* K$_{5}$O$_{2}$Cl [No. 140]: r²SCAN formation energy from the elements -1.40 eV/atom
* Ca$_{3}$PdSn$_{3}$Bi$_{2}$ [No. 189]: r2SCAN+rVV10 formation energy from the elements -0.68 eV/atom
* CaAs$_{2}$ [No. 63]: r²SCAN computed band gap 0.00 eV
* ScMgRh$_{4}$Al$_{2}$ [No. 123]: r²SCAN absolute value of eQV_zz/h at the magnesium nucleus 0.386 MHz, Mg NQR frequency ν$_{NQR}$ (highest line) 0.116 MHz, principal component of the electric field gradient at the rhodium site -1.95 ×10²¹ V/m², Rh quadrupolar asymmetry parameter η$_{Q}$ 0.48
* Y$_{3}$AuO$_{6}$ [No. 2]: r²SCAN C$_{44}$ 66.5 GPa, C$_{55}$ 83.2 GPa, C$_{66}$ 57.8 GPa, C$_{14}$ 6.3 GPa, C$_{15}$ -9.7 GPa, C$_{16}$ -3.9 GPa
* Cd(VO)$_{2}$(PO$_{4}$)$_{2}$ [No. 43]: r2SCAN+U asymptotic Curie temperature 6.1 K
* Ti3PN2 [P63/mmc]: HSE computed band gap 0.00 eV
* Y$_{3}$CoB$_{7}$ [No. 63]: r²SCAN N(E$_{F}$) 0.22 per eV per atom
* K$_{2}$Mn(PO$_{4}$)$_{2}$ [No. 147]: r2SCAN+U avg. spin mag. moment per Mn (own + induced) 3 Bohr magnetons
* RbCdB$_{3}$O$_{6}$ [No. 15]: HSE computed band gap 5.51 eV
* ScBe$_{3}$As$_{3}$ [No. 148]: HSE computed minimum direct band gap 1.18 eV, computed E$_{g}$ (with SOC) 0.38 eV, computed lowest direct bandgap including spin-orbit interaction 1.06 eV
* Na$_{4}$CuPoO$_{6}$ [No. 15]: r2SCAN+U depth of the other spin channel's band edge below the valence band maximum 0.44 eV, spin splitting between the conduction band edges 0.07 eV